compound, space group, method, theoretical band-gap energy [eV]
L12 CrCo3, "Pm-3m, no. 221", PBEsol+SOC, 0.00